DFT results

Compound	Symmetry	Method	Result
triclinic MgZn₄(Se₂O₄)(Se₂O₅)₂(SeO₃)₂	P1	r2SCAN	principal component of the electric field gradient at the magnesium site -1.84 ×10²¹ V/m²; Mg quadrupolar asymmetry parameter η_Q 0.66; Mg NQCC (absolute value) 8.86 MHz; position of the highest-frequency peak in the magnesium NQR spectrum 2.48 MHz
hexagonal CeAmCl₆	P6̄	r2SCAN+U	distance between the nearest americium and chlorine atoms 2.90 Å; distance between the nearest cerium and chlorine atoms 2.92 Å
alpha-sodium closo-dodecaborate	-	r2SCAN	conduction-band effective mass 0.56 m0
orthorhombic PdAg₄Au₂	Cmmm	r2SCAN	atomic volume 18.1 A^3/atom
orthorhombic Pb₅Zr₃Ti₂O₁₅ (PZT 60/40)	Cmm2	HSE06	calculated bandgap energy 3.37 eV
orthorhombic Ba₂BeP₂	Ibam	r2SCAN+rVV10	energy separation ΔE to the next valence band 0.04 eV
hexagonal Al₅C₃N	P6₃/mmc	r2SCAN	m_h* (ab plane) 1.4 m0; hole mass parallel to the c-axis 5.1 m0
triclinic FeP₃O₉ (iron(III) metaphosphate)	P1̄	r2SCAN+U	principal component of the electric field gradient at the iron site -5.93 ×10²¹ V/m²; Fe quadrupolar asymmetry parameter η_Q 0.39